Calculated properties

Task: estimate the DFT (PBEsol) result for the band of the O-H stretch of OH bonded to Hf (the 3rd highest in wavenumber of 3 such; one mode per cell) at the reacting site before the step Hf-O-H* + Hf(NMe2)4 → Hf-O-Hf(NMe2)3* + HNMe2 (earlier: HfCl4 binds at O-H and loses Cl as HCl, then H2O replaces the grafted group's Cl with OH, releasing HCl (three times)) on hydroxylated α-cristobalite SiO₂(101) (single silanols, 4.9 OH/nm²) (1.6 nm² cell).
Answer: average bond length for the stretching mode 0.973 Å